Relaxed structures from a DFT study of these cases:
- the reaction Ti(CF3COO)2* + CF3COOH(g) → Ti(CF3COO)3* + H* (on O) at a top Ti atom (originally bonded to 5 O) on bare anatase TiO2(101)
- a top Ti atom (originally bonded to 5 O) carrying 2 CF3COO (the surface has 2 H on its O atoms) on bare anatase TiO2(101)
- a top Ti atom (originally bonded to 5 O) carrying 3 CF3COO (the surface has 3 H on its O atoms) on bare anatase TiO2(101)

They can include metastable forms and reference structures, such as a clean host or a free molecule. Learned potentials proposed many of the starting structures, and made any amorphous part.

A slab (C6F9H3O134Ti64), relaxed in r2SCAN+rVV10 with the first 48 atoms held:
216
Lattice="12.7285 0 0 -3.7716 12.1569 0 0 0 32.5" pbc="T T F"
O 11.499 0.903 6
O 6.255 2.423 6
O 1.01 3.942 6
O 8.494 5.462 6
O 3.249 6.982 6
O -1.995 8.501 6
O 5.488 10.021 6
O 0.244 11.54 6
O 8.688 0.63 6.66
O 3.443 2.15 6.66
O 10.927 3.67 6.66
O 5.682 5.189 6.66
O 0.438 6.709 6.66
O 7.922 8.229 6.66
O 2.677 9.748 6.66
O -2.568 11.268 6.66
Ti 2.732 0.33 6.878
Ti 10.216 1.849 6.878
Ti 4.971 3.369 6.878
Ti -0.273 4.889 6.878
Ti 7.211 6.408 6.878
Ti 1.966 7.928 6.878
Ti 9.45 9.448 6.878
Ti 4.205 10.967 6.878
Ti 12.449 0.203 7.408
O 1.151 1.494 7.402
Ti 7.205 1.722 7.408
O 8.635 3.014 7.402
Ti 1.96 3.242 7.408
O 3.39 4.533 7.402
Ti 9.444 4.762 7.408
O -1.854 6.053 7.402
Ti 4.199 6.281 7.408
O 5.63 7.573 7.402
Ti -1.045 7.801 7.408
O 0.385 9.092 7.402
Ti 6.439 9.32 7.408
O 7.869 10.612 7.402
Ti 1.194 10.84 7.408
O 2.624 12.132 7.402
O 10.98 1.286 8.378
O 5.735 2.806 8.378
O 0.491 4.326 8.378
O 7.974 5.845 8.378
O 2.73 7.365 8.378
O -2.515 8.884 8.378
O 4.969 10.404 8.378
O -0.276 11.924 8.378
O 2.301 2.991 9.445
O 1.539 10.588 9.447
O 7.548 1.472 9.453
O 9.786 4.51 9.453
O 4.543 6.031 9.457
O -0.701 7.542 9.462
O 6.784 9.069 9.451
O -3.704 12.105 9.452
Ti 11.401 0.979 10.315
Ti 6.138 2.516 10.314
Ti 0.89 4.028 10.318
Ti 8.377 5.545 10.323
Ti 3.132 7.061 10.325
Ti -2.096 8.578 10.318
Ti 5.372 10.108 10.314
Ti 0.129 11.623 10.313
O 4.701 1.227 10.378
O -0.548 2.743 10.385
O 6.93 4.271 10.378
O 1.69 5.783 10.384
O 9.18 7.302 10.384
O 3.933 8.824 10.377
O -1.307 10.338 10.379
O 6.172 11.863 10.382
O 2.375 0.592 10.923
O 9.859 2.113 10.929
O 4.612 3.636 10.931
O -0.634 5.15 10.938
O 6.852 6.675 10.939
O 1.605 8.188 10.933
O 9.095 9.709 10.929
O 3.849 11.232 10.933
Ti 8.438 0.824 10.993
Ti 3.187 2.338 10.981
Ti 10.662 3.856 10.995
Ti 5.419 5.386 11.005
Ti 0.185 6.892 11.023
Ti 7.674 8.418 10.988
Ti 2.425 9.932 10.991
Ti -2.816 11.446 11.014
O 12.241 0.346 11.841
O 6.999 1.897 11.845
O 1.75 3.403 11.839
O 9.219 4.914 11.847
O 6.23 9.477 11.843
O 0.978 10.993 11.839
O 3.977 6.438 11.853
O -1.248 7.964 11.856
O 3.517 2.089 12.937
O 2.75 9.677 12.941
O 8.76 0.592 12.965
O 10.99 3.623 12.959
O 5.751 5.14 12.973
O 0.515 6.639 12.992
O 8.006 8.181 12.963
O -2.474 11.201 12.97
Ti 12.612 0.098 13.792
O 5.898 0.353 13.838
Ti 7.313 1.653 13.778
O 0.645 1.863 13.849
Ti 2.068 3.145 13.789
Ti 9.555 4.676 13.818
Ti 4.302 6.176 13.833
Ti -0.903 7.71 13.807
Ti 6.558 9.244 13.777
Ti 1.314 10.751 13.778
O 8.133 3.385 13.898
O 2.879 4.891 13.893
O 10.362 6.433 13.858
O 5.126 7.94 13.879
O -0.094 9.446 13.904
O 7.389 10.973 13.891
O 11.052 1.229 14.37
O 5.808 2.757 14.407
O 0.564 4.247 14.446
O 8.047 5.793 14.444
O -2.429 8.833 14.437
O 5.061 10.36 14.372
O -0.185 11.857 14.427
Ti 4.376 1.461 14.458
Ti -0.888 2.974 14.478
Ti 6.594 4.523 14.516
O 2.799 7.296 14.46
Ti 8.874 7.544 14.487
Ti 3.633 9.044 14.47
Ti 5.872 12.102 14.478
Ti 1.367 5.993 14.572
Ti -1.617 10.571 14.577
O 2.946 2.479 15.317
O 2.225 10.154 15.312
O -3.029 11.659 15.34
O 8.181 0.976 15.364
O 10.446 4.054 15.353
O 5.172 5.552 15.365
O -0.081 7.036 15.37
O 7.411 8.58 15.35
O 4.774 1.209 16.404
O -0.57 2.615 16.411
O 9.278 7.271 16.432
O 3.972 8.899 16.412
O 6.26 11.88 16.436
O 6.964 4.212 16.452
O 1.692 5.711 16.517
O -1.252 10.298 16.502
H 4.658 8.432 16.909
O 0.987 8.65 17.175
Ti 8.474 0.782 17.285
Ti 3.252 2.251 17.316
O 4.012 4.056 17.331
Ti 0.357 6.935 17.346
O 6.408 6.96 17.308
Ti 7.557 8.369 17.294
Ti 2.484 9.906 17.267
O 8.593 10.127 17.27
O 1.858 0.956 17.366
O 9.33 2.495 17.405
Ti 10.772 3.776 17.393
O -1.123 5.542 17.438
Ti -2.683 11.344 17.374
O 3.354 11.614 17.45
Ti 5.513 5.386 17.47
Ti 5.489 0.648 17.934
Ti 0.237 2.075 17.901
Ti 7.746 3.683 17.937
Ti 10.086 6.666 17.858
Ti 7.1 11.207 17.872
O 1.703 3.321 17.967
O 7.054 1.845 18.124
O 9.294 4.889 18.136
Ti 2.533 5.031 18.063
O -1.199 7.901 18.148
O 6.39 9.497 18.114
Ti -0.48 9.748 18.15
O 1.018 11.017 18.054
O 12.315 0.291 18.206
O 4.03 6.294 18.442
O 4.209 1.606 18.765
O 11.72 3.08 18.789
O 6.465 4.612 18.84
O 8.704 7.665 18.83
O 3.016 8.999 18.759
O 9.46 0.039 18.85
O 1.526 6.537 18.854
O -1.848 10.694 18.857
H 5.214 11.684 19.557
Ti 3.158 7.493 19.663
H 8.377 7.712 19.735
O 2.838 4.284 19.983
O 0.282 9.253 19.968
O 4.573 10.478 20.514
F 7.349 10.48 20.539
O 4.783 8.228 20.551
C 5.183 9.431 20.682
C 3.209 4.865 21.026
C 0.996 9.098 20.973
O 1.954 8.311 21.114
O 3.352 6.09 21.201
F 7.325 8.4 21.176
C 6.633 9.555 21.231
F 0.662 11.275 21.807
F 4.837 3.522 22.056
F 2.778 2.865 22.242
C 3.57 3.937 22.211
C 0.628 9.989 22.185
F 6.605 9.948 22.499
F -0.616 9.705 22.593
F 1.459 9.823 23.205
F 3.474 4.572 23.377

A slab (C6F9H3O134Ti64), relaxed in r2SCAN+rVV10 with the first 48 atoms held:
216
Lattice="12.7285 0 0 -3.7716 12.1569 0 0 0 32.5" pbc="T T F"
O 11.499 0.903 6
O 6.255 2.423 6
O 1.01 3.942 6
O 8.494 5.462 6
O 3.249 6.982 6
O -1.995 8.501 6
O 5.488 10.021 6
O 0.244 11.54 6
O 8.688 0.63 6.66
O 3.443 2.15 6.66
O 10.927 3.67 6.66
O 5.682 5.189 6.66
O 0.438 6.709 6.66
O 7.922 8.229 6.66
O 2.677 9.748 6.66
O -2.568 11.268 6.66
Ti 2.732 0.33 6.878
Ti 10.216 1.849 6.878
Ti 4.971 3.369 6.878
Ti -0.273 4.889 6.878
Ti 7.211 6.408 6.878
Ti 1.966 7.928 6.878
Ti 9.45 9.448 6.878
Ti 4.205 10.967 6.878
Ti 12.449 0.203 7.408
O 1.151 1.494 7.402
Ti 7.205 1.722 7.408
O 8.635 3.014 7.402
Ti 1.96 3.242 7.408
O 3.39 4.533 7.402
Ti 9.444 4.762 7.408
O -1.854 6.053 7.402
Ti 4.199 6.281 7.408
O 5.63 7.573 7.402
Ti -1.045 7.801 7.408
O 0.385 9.092 7.402
Ti 6.439 9.32 7.408
O 7.869 10.612 7.402
Ti 1.194 10.84 7.408
O 2.624 12.132 7.402
O 10.98 1.286 8.378
O 5.735 2.806 8.378
O 0.491 4.326 8.378
O 7.974 5.845 8.378
O 2.73 7.365 8.378
O -2.515 8.884 8.378
O 4.969 10.404 8.378
O -0.276 11.924 8.378
O 2.301 2.991 9.448
O 9.786 4.511 9.45
O 6.782 9.069 9.446
O 7.547 1.473 9.452
O 4.541 6.03 9.462
O -0.697 7.544 9.46
O 1.541 10.588 9.455
O -3.704 12.104 9.454
Ti 11.403 0.98 10.318
Ti 6.129 2.517 10.312
Ti 0.894 4.029 10.319
Ti 8.371 5.543 10.323
Ti 3.135 7.063 10.328
Ti -2.092 8.582 10.319
Ti 5.363 10.112 10.308
Ti 0.147 11.608 10.3
O 4.699 1.226 10.378
O -0.546 2.744 10.382
O 6.928 4.269 10.38
O 1.693 5.783 10.385
O 9.18 7.301 10.379
O 3.936 8.824 10.387
O -1.308 10.337 10.379
O 6.172 11.864 10.381
O 2.37 0.592 10.926
O 9.859 2.113 10.929
O 4.611 3.634 10.933
O -0.632 5.152 10.938
O 6.85 6.672 10.937
O 1.608 8.188 10.938
O 9.097 9.709 10.929
O 3.851 11.234 10.931
Ti 8.439 0.826 10.983
Ti 3.182 2.326 10.984
Ti 10.664 3.858 10.986
Ti 5.415 5.385 11.012
Ti 0.187 6.893 11.018
Ti 7.68 8.416 10.971
Ti 2.434 9.925 11.046
Ti -2.812 11.453 11.014
O 12.245 0.35 11.845
O 6.995 1.894 11.844
O 1.747 3.402 11.845
O 9.217 4.906 11.843
O 6.23 9.48 11.839
O 0.963 10.994 11.839
O 3.978 6.443 11.862
O -1.246 7.958 11.854
O 3.518 2.092 12.94
O 8.004 8.176 12.94
O 8.756 0.591 12.961
O 10.996 3.621 12.952
O 5.746 5.138 12.982
O 0.532 6.644 12.993
O 2.744 9.702 12.965
O -2.48 11.199 12.982
Ti 6.537 9.245 13.746
Ti 12.611 0.092 13.803
O 5.887 0.352 13.835
Ti 7.291 1.654 13.768
Ti 2.076 3.151 13.792
Ti 9.55 4.66 13.811
Ti 4.313 6.201 13.844
O 10.374 6.418 13.841
Ti -0.889 7.704 13.806
Ti 1.326 10.731 13.763
O 0.655 1.853 13.868
O 8.132 3.375 13.896
O 2.893 4.895 13.905
O 5.135 7.95 13.887
O -0.106 9.444 13.897
O 7.378 10.978 13.873
O 11.054 1.234 14.364
O 5.805 2.753 14.416
O 0.57 4.25 14.438
O 8.049 5.783 14.422
Ti 8.892 7.53 14.433
O -2.424 8.818 14.437
O 5.07 10.367 14.401
O -0.21 11.86 14.427
Ti 4.363 1.44 14.46
Ti -0.878 2.976 14.465
Ti 6.591 4.52 14.519
O 2.812 7.301 14.498
Ti 5.874 12.112 14.456
Ti 1.383 5.997 14.571
Ti 3.652 9.052 14.633
Ti -1.615 10.567 14.576
O 2.943 2.472 15.324
O 7.45 8.584 15.328
O 2.152 10.172 15.331
O 8.171 0.969 15.364
O 10.444 4.041 15.35
O 5.198 5.574 15.38
O -0.071 7.033 15.373
O -3.071 11.606 15.366
O 4.765 1.184 16.405
O -0.559 2.624 16.405
O 9.262 7.228 16.399
O 3.985 8.969 16.436
O 6.297 11.934 16.434
O 6.981 4.203 16.453
O 1.704 5.699 16.519
O -1.263 10.289 16.515
Ti 7.655 8.287 17.196
O 1.003 8.637 17.188
Ti 2.55 9.863 17.231
Ti 8.442 0.792 17.264
Ti 3.265 2.24 17.316
O 4.034 4.041 17.322
Ti 0.375 6.925 17.348
O 1.861 0.925 17.399
O 9.332 2.493 17.424
Ti 10.776 3.76 17.384
O -1.1 5.519 17.427
O 6.56 6.902 17.371
O 8.541 10.09 17.443
Ti -2.677 11.32 17.394
Ti 5.514 5.384 17.482
H 5.329 9.259 17.477
O 3.355 11.601 17.454
Ti 10.113 6.635 17.833
Ti 5.476 0.615 17.936
Ti 0.256 2.09 17.889
Ti 7.744 3.678 17.942
O 6.219 9.474 17.857
Ti 7.088 11.277 17.873
O 1.72 3.315 17.956
O 7.048 1.836 18.107
O 9.296 4.898 18.13
Ti 2.559 5.03 18.058
O -1.187 7.88 18.141
O 0.999 11.015 18.074
O 12.29 0.309 18.174
Ti -0.441 9.745 18.15
O 4.056 6.29 18.429
O 9.433 0.006 18.844
O 4.216 1.604 18.765
O 11.732 3.071 18.784
O 6.44 4.572 18.844
O 8.817 7.73 18.837
O 2.998 8.992 18.806
O 1.549 6.52 18.857
O -1.86 10.645 18.87
H 9.155 8.479 19.345
H 5.194 11.661 19.568
Ti 3.164 7.489 19.669
O 2.869 4.273 19.968
O 0.285 9.223 19.981
F 7.394 10.37 20.211
O 4.817 8.22 20.542
O 4.59 10.467 20.509
C 5.214 9.422 20.655
C 3.252 4.845 21.014
C 0.999 9.065 20.986
O 1.951 8.27 21.131
C 6.696 9.564 21.107
O 3.394 6.066 21.201
F 7.358 8.423 21.177
F 4.575 3.07 21.836
F 0.96 11.248 21.847
C 3.575 3.887 22.186
C 0.661 9.983 22.186
F 6.767 10.182 22.279
F 2.501 3.137 22.468
F -0.646 9.923 22.464
F 3.929 4.549 23.282
F 1.344 9.662 23.277

A slab (C6F9H3O134Ti64), relaxed in r2SCAN+rVV10 with the first 48 atoms held:
216
Lattice="12.7285 0 0 -3.7716 12.1569 0 0 0 32.5" pbc="T T F"
O 11.499 0.903 6
O 6.255 2.423 6
O 1.01 3.942 6
O 8.494 5.462 6
O 3.249 6.982 6
O -1.995 8.501 6
O 5.488 10.021 6
O 0.244 11.54 6
O 8.688 0.63 6.66
O 3.443 2.15 6.66
O 10.927 3.67 6.66
O 5.682 5.189 6.66
O 0.438 6.709 6.66
O 7.922 8.229 6.66
O 2.677 9.748 6.66
O -2.568 11.268 6.66
Ti 2.732 0.33 6.878
Ti 10.216 1.849 6.878
Ti 4.971 3.369 6.878
Ti -0.273 4.889 6.878
Ti 7.211 6.408 6.878
Ti 1.966 7.928 6.878
Ti 9.45 9.448 6.878
Ti 4.205 10.967 6.878
Ti 12.449 0.203 7.408
O 1.151 1.494 7.402
Ti 7.205 1.722 7.408
O 8.635 3.014 7.402
Ti 1.96 3.242 7.408
O 3.39 4.533 7.402
Ti 9.444 4.762 7.408
O -1.854 6.053 7.402
Ti 4.199 6.281 7.408
O 5.63 7.573 7.402
Ti -1.045 7.801 7.408
O 0.385 9.092 7.402
Ti 6.439 9.32 7.408
O 7.869 10.612 7.402
Ti 1.194 10.84 7.408
O 2.624 12.132 7.402
O 10.98 1.286 8.378
O 5.735 2.806 8.378
O 0.491 4.326 8.378
O 7.974 5.845 8.378
O 2.73 7.365 8.378
O -2.515 8.884 8.378
O 4.969 10.404 8.378
O -0.276 11.924 8.378
O 9.786 4.509 9.446
O 6.783 9.069 9.445
O 7.547 1.472 9.454
O 2.302 2.988 9.454
O 4.542 6.029 9.457
O -0.697 7.548 9.455
O 1.538 10.591 9.451
O -3.702 12.105 9.465
Ti 11.403 0.974 10.325
Ti 6.142 2.499 10.316
Ti 0.894 4.024 10.323
Ti 8.374 5.544 10.319
Ti 3.128 7.072 10.314
Ti -2.092 8.586 10.313
Ti 5.37 10.116 10.305
Ti 0.127 11.624 10.313
O 4.693 1.229 10.38
O -0.545 2.741 10.383
O 6.928 4.268 10.378
O 1.694 5.784 10.381
O 9.18 7.303 10.374
O 3.935 8.825 10.383
O -1.312 10.342 10.384
O 6.175 11.862 10.384
O 2.371 0.592 10.941
O 9.858 2.112 10.927
O 4.609 3.634 10.944
O -0.633 5.151 10.931
O 6.852 6.671 10.935
O 1.61 8.192 10.931
O 9.097 9.711 10.935
O 3.85 11.234 10.922
Ti 8.439 0.826 11.011
Ti 3.182 2.34 10.997
Ti 10.666 3.853 10.982
Ti 5.423 5.374 10.994
Ti 0.188 6.888 11.016
Ti 7.682 8.413 10.974
Ti 2.424 9.94 11.002
Ti -2.821 11.453 11.032
O 6.991 1.884 11.843
O 9.222 4.907 11.838
O -1.25 7.959 11.846
O 6.234 9.485 11.836
O 0.966 10.995 11.84
O 12.24 0.347 11.861
O 1.743 3.403 11.851
O 3.976 6.44 11.851
O 11 3.612 12.948
O 8.01 8.178 12.938
O 2.752 9.718 12.948
O 8.759 0.582 12.966
O 3.505 2.089 12.963
O 5.746 5.149 12.979
O 0.528 6.647 12.973
O -2.479 11.207 13.006
Ti 6.553 9.264 13.74
Ti 12.608 0.084 13.833
Ti 7.323 1.614 13.8
Ti 2.071 3.15 13.816
Ti 9.562 4.668 13.802
Ti 4.283 6.217 13.781
O 10.374 6.418 13.834
Ti -0.898 7.713 13.788
Ti 1.299 10.751 13.785
O 5.878 0.352 13.857
O 0.654 1.851 13.887
O 8.113 3.389 13.874
O 2.89 4.902 13.889
O 5.121 7.956 13.853
O -0.115 9.453 13.888
O 7.391 10.965 13.905
O 11.053 1.226 14.388
O 5.799 2.758 14.42
O 0.564 4.257 14.445
O 8.056 5.781 14.435
O 2.801 7.315 14.442
Ti 8.885 7.526 14.446
O -2.428 8.823 14.433
O 5.065 10.363 14.394
Ti 4.365 1.464 14.486
Ti -0.885 2.97 14.471
Ti 6.612 4.49 14.481
Ti 3.632 9.07 14.492
O -0.202 11.859 14.463
Ti 5.86 12.119 14.545
Ti 1.375 6.002 14.566
Ti -1.626 10.565 14.604
O 8.181 0.99 15.342
O 10.432 4.027 15.332
O -0.077 7.038 15.342
O 7.422 8.541 15.309
O 2.155 10.114 15.321
O 2.941 2.51 15.354
O 5.164 5.598 15.376
O -3.06 11.605 15.401
O 4.757 1.231 16.426
O -0.553 2.645 16.421
O 6.933 4.238 16.448
O 9.28 7.28 16.404
O 3.985 8.922 16.397
O 1.739 5.735 16.498
O -1.246 10.273 16.539
O 6.249 11.891 16.465
H 4.865 9.077 16.842
Ti 7.597 8.409 17.201
O 9.276 2.529 17.334
Ti 5.431 5.482 17.275
Ti 0.298 6.859 17.33
O 1.08 8.577 17.301
Ti 2.48 9.887 17.276
Ti 8.529 0.705 17.389
O 1.845 0.961 17.433
Ti 3.259 2.297 17.376
Ti 10.76 3.773 17.385
O 3.993 4.081 17.427
O -1.209 5.53 17.359
O 3.312 11.639 17.361
O 6.528 6.846 17.455
O 8.625 10.018 17.499
Ti -2.701 11.322 17.452
O 6.204 9.479 17.611
Ti 5.507 0.652 17.925
Ti 0.218 2.053 17.912
Ti 7.789 3.627 17.863
Ti 10.054 6.692 17.854
Ti 6.966 11.178 18.037
O 1.698 3.33 18.102
Ti 2.416 5.079 18.14
O -1.244 7.911 18.097
Ti -0.45 9.731 18.142
O 1.027 11.008 18.07
O 12.275 0.272 18.154
O 7.043 1.861 18.18
O 9.232 4.88 18.16
O 3.967 6.499 18.291
O 9.421 0.051 18.815
O 4.242 1.636 18.794
O 11.67 3.061 18.784
O 1.108 6.187 18.828
O 3.307 9.232 18.812
O 6.341 4.506 18.903
O 8.637 7.583 18.886
O -1.758 10.701 18.909
H 5.755 3.882 19.358
H 8.067 6.996 19.401
Ti 3.911 7.792 19.606
O 0.558 9 19.951
O 7.095 10.227 19.991
O 3.07 4.629 20.081
O 5.577 8.567 20.216
C 1.07 8.105 20.619
C 6.583 9.268 20.561
O 2.302 7.799 20.751
C 3.86 5.1 20.927
F -1.056 7.072 20.945
O 4.363 6.239 20.979
F 5.247 3.269 21.414
C 0.133 7.264 21.531
F 7.58 7.477 21.735
F 0.651 6.078 21.833
C 7.231 8.769 21.88
C 4.331 4.086 21.998
F 8.309 9.466 22.199
F 3.329 3.33 22.433
F -0.072 7.941 22.671
F 6.345 8.85 22.878
F 4.912 4.675 23.034

A slab (C6F9H3O134Ti64), relaxed in r2SCAN+rVV10 with the first 48 atoms held:
216
Lattice="12.7285 0 0 -3.7716 12.1569 0 0 0 32.5" pbc="T T F"
O 11.499 0.903 6
O 6.255 2.423 6
O 1.01 3.942 6
O 8.494 5.462 6
O 3.249 6.982 6
O -1.995 8.501 6
O 5.488 10.021 6
O 0.244 11.54 6
O 8.688 0.63 6.66
O 3.443 2.15 6.66
O 10.927 3.67 6.66
O 5.682 5.189 6.66
O 0.438 6.709 6.66
O 7.922 8.229 6.66
O 2.677 9.748 6.66
O -2.568 11.268 6.66
Ti 2.732 0.33 6.878
Ti 10.216 1.849 6.878
Ti 4.971 3.369 6.878
Ti -0.273 4.889 6.878
Ti 7.211 6.408 6.878
Ti 1.966 7.928 6.878
Ti 9.45 9.448 6.878
Ti 4.205 10.967 6.878
Ti 12.449 0.203 7.408
O 1.151 1.494 7.402
Ti 7.205 1.722 7.408
O 8.635 3.014 7.402
Ti 1.96 3.242 7.408
O 3.39 4.533 7.402
Ti 9.444 4.762 7.408
O -1.854 6.053 7.402
Ti 4.199 6.281 7.408
O 5.63 7.573 7.402
Ti -1.045 7.801 7.408
O 0.385 9.092 7.402
Ti 6.439 9.32 7.408
O 7.869 10.612 7.402
Ti 1.194 10.84 7.408
O 2.624 12.132 7.402
O 10.98 1.286 8.378
O 5.735 2.806 8.378
O 0.491 4.326 8.378
O 7.974 5.845 8.378
O 2.73 7.365 8.378
O -2.515 8.884 8.378
O 4.969 10.404 8.378
O -0.276 11.924 8.378
O 2.3 2.99 9.443
O 6.78 9.07 9.448
O 7.55 1.469 9.461
O 9.786 4.508 9.45
O 4.54 6.032 9.457
O -0.699 7.545 9.457
O 1.543 10.589 9.456
O -3.706 12.107 9.455
Ti 11.398 0.978 10.316
Ti 6.148 2.503 10.313
Ti 0.888 4.027 10.317
Ti 8.373 5.542 10.321
Ti 3.136 7.069 10.323
Ti -2.103 8.587 10.31
Ti 5.368 10.115 10.309
Ti 0.136 11.62 10.316
O 4.702 1.224 10.378
O -0.55 2.744 10.382
O 6.93 4.267 10.381
O 1.687 5.787 10.379
O 9.178 7.304 10.377
O 3.932 8.828 10.382
O -1.308 10.338 10.381
O 6.17 11.865 10.384
O 2.374 0.591 10.923
O 9.857 2.112 10.934
O 4.61 3.635 10.926
O -0.634 5.151 10.943
O 6.849 6.673 10.931
O 1.608 8.194 10.942
O 9.095 9.711 10.923
O 3.851 11.233 10.944
Ti 8.441 0.823 11.025
Ti 3.188 2.339 10.977
Ti 10.661 3.856 10.994
Ti 5.417 5.377 11.005
Ti 0.19 6.891 11.009
Ti 7.675 8.412 10.98
Ti 2.424 9.937 11.014
Ti -2.814 11.452 11.019
O 12.236 0.348 11.847
O 6.993 1.886 11.85
O 1.749 3.402 11.834
O 9.219 4.915 11.841
O -1.253 7.964 11.848
O 6.23 9.488 11.841
O 0.975 10.991 11.847
O 3.973 6.445 11.852
O 3.511 2.089 12.935
O 8.002 8.183 12.942
O 8.763 0.589 12.996
O 10.978 3.61 12.958
O 5.74 5.145 12.966
O 0.52 6.656 12.984
O 2.76 9.7 12.975
O -2.483 11.205 12.974
Ti 12.598 0.1 13.797
Ti 7.322 1.632 13.79
Ti 2.062 3.141 13.787
Ti 9.547 4.67 13.811
Ti 4.304 6.206 13.821
O 10.366 6.428 13.84
Ti -0.924 7.73 13.77
Ti 6.548 9.264 13.754
Ti 1.316 10.752 13.798
O 5.89 0.348 13.856
O 0.639 1.861 13.856
O 8.123 3.383 13.886
O 2.875 4.907 13.885
O 5.115 7.963 13.871
O -0.107 9.452 13.889
O 7.373 10.986 13.902
O 11.055 1.233 14.414
O 5.793 2.758 14.397
O 0.553 4.258 14.398
O 8.039 5.79 14.417
O -2.433 8.829 14.431
O 5.065 10.364 14.431
O -0.197 11.862 14.43
Ti 4.366 1.469 14.462
Ti -0.891 2.983 14.484
Ti 6.591 4.505 14.502
Ti 1.378 5.992 14.536
O 2.803 7.306 14.502
Ti 8.87 7.53 14.459
Ti 3.631 9.067 14.533
Ti -1.618 10.575 14.577
Ti 5.874 12.113 14.575
O 2.932 2.482 15.313
O 10.433 4.059 15.349
O 5.173 5.572 15.348
O 7.432 8.583 15.312
O -3.046 11.637 15.346
O 8.154 0.996 15.378
O -0.087 7.061 15.359
O 2.172 10.133 15.351
O 4.762 1.21 16.415
O -0.536 2.704 16.421
O 6.943 4.206 16.431
O 9.26 7.232 16.407
O 1.618 5.652 16.489
O 3.988 8.944 16.461
O -1.247 10.303 16.501
O 6.226 11.935 16.506
H 4.846 9.014 16.95
Ti 7.56 8.402 17.227
O 1.034 8.63 17.241
Ti 8.494 0.803 17.315
O 1.841 0.98 17.338
Ti 3.254 2.223 17.34
O 3.972 4.035 17.276
Ti 0.258 6.942 17.252
O 6.532 6.897 17.312
Ti 2.494 9.918 17.316
O 8.586 10.124 17.342
O 9.285 2.541 17.385
Ti 10.729 3.79 17.397
Ti 5.485 5.453 17.389
O -1.169 5.564 17.447
Ti -2.706 11.366 17.365
O 3.329 11.628 17.435
O 6.235 9.494 17.786
Ti 5.5 0.653 17.939
Ti 0.216 2.101 17.918
Ti 10.017 6.679 17.873
Ti 7.673 3.707 17.953
Ti 2.523 4.986 17.97
Ti 7.081 11.174 18.022
O 12.305 0.331 18.126
O -1.221 7.923 18.107
Ti -0.49 9.767 18.148
O 1.018 11.016 18.094
O 7.029 1.86 18.158
O 1.725 3.301 18.154
O 9.241 4.916 18.151
O 3.939 6.387 18.179
O 4.199 1.592 18.78
O 11.663 3.076 18.792
O 6.353 4.617 18.808
O 1.442 6.483 18.82
O 8.716 7.772 18.84
O 9.417 0.116 18.861
O 3.141 9.094 18.889
O -1.845 10.726 18.852
Ti 2.914 7.44 19.434
H 8.811 8.378 19.589
H 5.431 11.945 19.797
O 7.44 10.567 19.916
O 3.201 4.576 20.001
O 0.242 9.216 19.998
C 3.913 5.24 20.772
O 3.992 6.505 20.83
C 6.644 10.474 20.907
C 0.81 8.78 21.012
O 1.82 8.041 21.068
O 5.597 11.088 21.096
F 5.016 3.235 21.406
F 8.246 8.863 21.689
C 4.763 4.475 21.812
F 5.915 5.1 22.041
F 6.141 8.44 21.988
C 7.051 9.421 21.969
F -1.128 8.989 22.354
C 0.191 9.225 22.36
F 0.382 10.542 22.512
F 4.075 4.415 22.964
F 7.123 9.962 23.182
F 0.73 8.593 23.395
